Calculated properties

Task: estimate the r²SCAN ΔSCF result for an O atom (bonded to 2 Zr at 1.99 to 2.18 Å and 1 La at 2.19 Å; bonded to the added La; 2.6 Å into the monoclinic ZrO2(010) from the electrode's outer plane) at La on Ti's site (0.6 Å outside the electrode's outer plane) in a stack of monoclinic ZrO2(010) between TiN(001) electrodes with 5.5 more O per nm² (remark: atoms' shifts narrowly missed their lab check; one small model of the interface).
Answer: core-level O 1s binding-energy shift (relative to the same atom without the defect) 0.01 eV

Task: estimate the r²SCAN ΔSCF result for an O atom (neighbours Ga at 1.97 Å (which has 4 O), In at 2.17 Å (5 O), In at 2.22 Å (6 O), In at 2.24 Å (5 O); 2.65 Å from the defect) at an O vacancy (charge 0; the missing O was bonded to 4 In; nearest metals In at 1.8 Å, In at 1.9 Å, In at 2.4 Å, In at 2.5 Å and Ga at 3.5 Å) in amorphous In-Ga mixed oxide with a molar In-to-Ga ratio of 2:1 (remark: not checked against measurements; a learned potential made the glass).
Answer: core-level O 1s binding-energy shift (relative to its element's mean in the defect-free film) 0.69 eV

Task: estimate the HSE06 ΔSCF on r²SCAN geometries result for an O atom (neighbours Zn at 2.03 Å (which has 5 O), In at 2.05 Å (6 O), In at 2.14 Å (4 O); 3.57 Å from the defect) at an O vacancy with one H 3.0 Å away (charge -1; as H on metal; the missing O was bonded to 1 In, 1 Ga and 1 Zn; the metals nearest to the vacant site are Zn at 1.6 Å, In at 2.0 Å, Ga at 2.5 Å, Zn at 3.1 Å and Zn at 3.5 Å) in non-crystalline InGaZnO4 formed by cooling at 270 kelvin per picosecond (remark: not checked against measurements; a learned potential made the glass; it may ionize in a larger cell; metals trap two of the electrons, and in HSE06 such forms are almost never as stable as charge +1; includes a lasting rearrangement of the glass; without the cell's charged background, about 0.2 eV higher per unit of positive charge).
Answer: core-level O 1s binding-energy shift (relative to its element's mean in the defect-free film) -1.59 eV

Task: estimate the PBEsol ΔSCF on HSE06 geometries result for an O atom (bonded to 4 Hf at 2.02 to 2.19 Å; 1.9 Å from the defect's centre; 1.6 Å into the amorphous HfO2 from the interface) at an O vacancy (charge +2; 0.5 Å into the amorphous HfO2 from the interface) in a stack of all-amorphous HfO2-on-Al2O3 stack (remark: atoms' shifts narrowly missed their lab check; one small model of the interface; includes a wider rearrangement of the stack; atoms move off their sites).
Answer: core-level O 1s binding-energy shift (relative to the mean line inside the amorphous HfO2 without the defect) 1.13 eV, initial-state part of the O 1s shift (relative to the mean line inside the amorphous HfO2 without the defect) 0.87 eV and final-state (screening) part of the O 1s shift (relative to the mean line inside the amorphous HfO2 without the defect) 0.26 eV